First-principles data

* GaAuYMg [F-43m]: PBEsol bulk modulus 81 GPa
* MoW4C4 [I4/m], same cell size and shape as Ta4MoC4: r2SCAN+rVV10 density of states within about 0.2 eV of the Fermi level 0.460 states/eV per atom
* ZrV4W [F-43m]: r2SCAN (remark: without LO-TO splitting) top optical phonon 337 cm⁻¹
* Ti2CN4 [P-3m1]: GLLB-SC calculated smallest direct gap 2.655 eV
* AuNi2Lu3 [P4/mmm]: HSE06 energy of formation -0.57 eV per atom
* PbCdAs2 [I-42d], same cell size and shape as CdSnAs2: r2SCAN mean distance to the nearest neighbour 2.625 Å, mean distance from the Pb site to its 4 nearest neighbours 2.676 Å
* PdRh2 [P-3m1]: PBEsol resistivity from phonons at 300 K (in the basal plane) 7.642 μΩ cm, resistivity from phonons at 300 K (along c) 8.872 μΩ cm, electron-phonon coupling constant λ 0.389, electrons' mean free path at 300 K 5.956 nm
* HfSn3O8 [P-4m2]: PBEsol (remark: without LO-TO splitting) top optical phonon 739 cm⁻¹
* CdNi2Ca [R-3m]: TM volume 19.2 Å³ per atom
* LiTaSe2 [P-6m2]: PBEsol volume 18.1 Å³ per atom
* ordered Mg0.4Zn0.6Se [I-4m2]: PBEsol volume 23.8 Å³ per atom
* VZrTaN3 [P3], same cell size and shape as TaNbVN3: r2SCAN resistivity at 300 K 51.0 μΩ cm